crystal, symmetry, functional, remark, total magnetic moment per atom [μB per atom]
Ca3Cu2(AsO4)4, "P1, No. 1", r²SCAN+U, -, 0.00
KScGe2O6, "C2/c, No. 15", DFT (r2SCAN), -, 0.00
MnFeGa2, "I4/mmm, No. 139", r²SCAN+rVV10, -, 0.00
Sc2HfN3, I4/mmm, DFT (r2SCAN), -, 0.00
Y4Mg3Sn, "Im-3m, No. 229", DFT (r2SCAN), -, 0.00
Sc3Se4, R3m, vdW-DF-cx, -, 0.00
CaAu4Ge2, "Cmmm, No. 65", DFT (r2SCAN), -, 0.00
Sr5Ta4O15, "P-3m1, No. 164", r²SCANh, -, 0.00
Si3As2O9, P63/m, HSE06+D3, -, 0.00
ikunolite (Bi4S3), -, r²SCAN+rVV10, -, 0.00
Na6ZnSn2, "C2/m, No. 12", DFT (r2SCAN), -, 0.00
TlAlSiO4, "P21/c, No. 14", DFT (r2SCAN), -, 0.00
Cu3PSe4, "Pmn21, No. 31", r²SCAN+rVV10, -, 0.00
AgZn2InTe4, "I-42m, No. 121", r²SCAN+rVV10, -, 0.00
W7Al, "Im-3m, No. 229", DFT (r2SCAN), the magnetic order is undecided, 0.04
Y3TaN4, Cmmm, DFT (r2SCAN), -, 0.00
Zn2GeS4, I-42m, DFT (r2SCAN), -, 0.00
Sc2TcGe2, "P4/mbm, No. 127", DFT (r2SCAN), -, 0.00
ZrTaC2, R-3m, DFT (PBEsol), -, 0.00
TaRu2, "I4/mmm, No. 139", r²SCAN+rVV10, -, 0.00
YMn4Ga4Al4, "I4/mmm, No. 139", DFT (r2SCAN), -, 0.85
SrSn3S4, "Pm, No. 6", HSEsol, -, 0.00
Ti2Si2O7, "C2/m, No. 12", r²SCAN+U, -, 0.00
Sr2Au6Ge3, P-62m, DFT (r2SCAN), -, 0.00